First-principles data

Q: What does HSE give for Hg substituting for Cd in a sheet of CdI2 (1 in 12)?
A: The theoretical maximum bandgap in the neighbourhood of the Fermi energy is 2.805 eV and the theoretical gap between the highest occupied and lowest unoccupied levels is 2.805 eV.